Simulation summary

1. CH3 adsorbed on Ir(211) precovered with 1.6 hfac per nm², 1.82 nm² cell, hfac: hexafluoroacetylacetonate: r2SCAN+rVV10//rev-vdW-DF2 (remark: the same calculation in rev-vdW-DF2 missed its lab check on clean surfaces) adsorption energy, with more negative values meaning stronger binding -2.77 eV
2. amorphous mixed oxide of indium, gallium and zinc in the atomic proportions 1:4:1, O atom (bonded to 1 In and 2 Ga; 3.05 Å from the defect) at interstitial H (charge +1; as a hydroxyl; nearest metals Ga at 2.3 Å, Ga at 2.4 Å, Zn at 2.5 Å, Zn at 2.6 Å and Ga at 3.1 Å): r2SCAN meta-GGA (remark: not checked against measurements; a learned potential made the glass; without the cell's charged background, about 0.2 eV higher per unit of positive charge; with the core hole its sign may differ) O 1s binding energy shift in the initial-state approximation, relative to the O mean in the pristine film 0.13 eV, initial-state ΔBE(O 1s) vs. the same atom without the defect 0.15 eV
3. amorphous Ga-Zn oxide (Ga:Zn = 1:1), O atom (bonded to 1 Ga and 3 Zn at 1.82 to 2.13 Å), defect-free, quenched sample 6: r2SCAN meta-GGA (remark: such values missed their lab check; a learned potential made the glass) C_Q(¹⁷O) 3.12 MHz, electric field gradient asymmetry parameter 0.84
4. diamond (C), interstitial carbon adjacent to silicon at a substitutional site (C_i–Si_C), charge +1, spin 1/2, about Cs symmetry, nucleus: Si with 4 C at 1.74 to 1.78 Å, part of the defect, 2.33 Å from the atom with the most spin: HSE06 hybrid DFT (remark: the isotropic part lacks core polarization) Fermi-contact hyperfine coupling a for silicon-29 0.55 MHz, axial spin-dipolar term b of the ²⁹Si A-tensor (A∥ = a_iso + 2b) -1.31 MHz
5. Rh (Fm-3m), in tension along [221], other stresses relaxed: r2SCAN meta-GGA tensile modulus at low strain 458 GPa
6. Ag in place of one Mo atom 4.6 Å below the Si-terminated hexagonal MoSi2(10-11) surface: BEEF-vdW on rescaled rev-vdW-DF2 geometries (remark: the same calculation in rev-vdW-DF2 missed its lab check on pure metals) E_f(Ag_Mo) with respect to solid Ag and Mo 3.65 eV
7. Pmc2₁ MgZnO2 with an W-for-Mg substitution level of 3.12% (6.6×10²⁰ cm⁻³), ordered alloy, periodic array of neutral dopants, at the undoped r2SCAN lattice, site symmetry m, no spin-orbit coupling: LAK on r2SCAN geometries (remark: not checked against measurements; another form is close in energy, and other methods may prefer it) Fermi level relative to the conduction band minimum of the undoped host at the same electron concentration with a jellium background 0.741 eV
8. PtAl2 (Fm-3m), substitutional tungsten impurity at the platinum site (W_Pt): PBEsol on r2SCAN geometries (remark: not checked against measurements) solution energy of W relative to bulk W and bulk Pt 4.98 eV
9. 2H-AlN, hydrogen interstitial adjacent to a substitutional boron impurity at the aluminum site (H_i–B_Al), net spin 1 μB at charge 0 and 0 μB at charge -1, in a metastable form at charge 0: HSE06 hybrid DFT (remark: one charge is never the lowest (negative U); such barriers missed their lab check, and real ones can be far lower) ΔE_b for electron capture, q = 0 (classical, from potential energy curves along the configuration coordinate) 2.48 eV, activation barrier for capture of an electron at charge 0, Marcus model 2.46 eV, activation barrier for capture of a hole at charge -1, Marcus model 0.32 eV
10. a-Ga2O3, O atom (bonded to 3 Ga; 2.03 Å from the defect) at an O vacancy (charge 0; the missing O was bonded to 3 Ga; nearest metals Ga at 1.4 Å, Ga at 1.7 Å, Ga at 2.3 Å, Ga at 3.3 Å and Ga at 3.4 Å): LAK on r2SCAN geometries (remark: such values missed their lab check; a learned potential made the glass; includes a lasting rearrangement of the glass) C_Q(¹⁷O) 4.49 MHz
11. hexagonal La2O3 (P-3m1), Mn on La's site, charge +1, spin 3/2, about Cs symmetry, nucleus: La with 7 O at 2.32 to 2.71 Å, 3.36 Å from the atom with the most spin, mean of 3 alike: r2SCAN on HSE06 geometries (remark: hardly checked against measurements for such a metal; this charge is never the stable one; the isotropic part lacks core polarization) A_iso(¹³⁹La) 16.0 MHz, ¹³⁹La dipolar hyperfine term A_dip (A∥ = A_iso + 2A_dip) 1.44 MHz
12. B1 MgO, hydrogen interstitial adjacent to a substitutional titanium impurity at the magnesium site (H_i–Ti_Mg), in its lowest form at each charge: DD-r2SCAN (remark: the supercell may bias an open shell's anisotropy; not checked against measurements) algebraically smallest eigenvalue of P_ij, the elastic dipole tensor, in the 0 charge state (positive if the crystal expands) 7.4 eV, P_2 (q = 0), elastic dipole tensor eigenvalue with P_1 ≤ P_2 ≤ P_3 (positive for expansion) 10.1 eV, elastic dipole tensor, max. principal value (q = 0, > 0 for expansion) 10.1 eV